Crystal  System  Method  Remark  Binding energy (positive if they attract) (In_Hf(-1) + Si_Hf(-2) → In_Hf–Si_Hf(-3)) [eV]
monoclinic HfO2  complex of a substitutional silicon impurity at the hafnium site and a substitutional indium impurity at the hafnium site  PBE0  some electrons of In_Hf–Si_Hf(-3) may be the host's own; some electrons of Si_Hf(-2) may be the host's own  -0.15